At the r²SCAN + spin-orbit coupling level, Co<sub>2</sub>Ir<sub>3</sub> [#166] shows a local orbital moment on Co for spin quantisation along the a axis of 0.064 μ_B.
According to r²SCAN+rVV10, the 197Au nuclear gamma resonance (NGR) spectrum of Rb<sub>4</sub>AuHCl<sub>2</sub> [#10] has a nuclear quadrupole splitting of Au of 0.17 mm/s, an EFG tensor eigenvalue V<sub>zz</sub> for Au of 1.55 ×10²¹ V/m² and a quadrupole asymmetry parameter for gold of 0.38.